Calculated properties

Zr6O11 (space group Pmm2), holes in the valence band
functional: HSE06 with spin–orbit coupling
thermopower S with 1e+18 carriers/cm³ at 900 K: 594 μV K⁻¹
thermopower S with 1e+19 carriers/cm³ at 900 K: 455 μV K⁻¹
thermopower S with 1e+20 carriers/cm³ at 900 K: 260 μV K⁻¹
thermopower S with 1e+21 carriers/cm³ at 900 K: 102 μV K⁻¹

beta-V2O5
functional: r²SCAN with spin–orbit coupling
undoped Seebeck coefficient along the best-conducting direction at 900 K: -735 μV K⁻¹
zero-doping Seebeck coefficient at 900 K in the second most conductive principal direction: -823 μV K⁻¹
undoped Seebeck coefficient along the third-best conducting direction at 900 K: 1000 μV K⁻¹